DFT results

Crystal  Symmetry  Case  Theory  Acceptor level above the VBM [eV]  Depth of the deepest CTL from the closest band edge [eV]
Zn2Ti3O8  P63mc  In on Ti's site  r2SCAN, against HSE06's band edges  0.79  0.79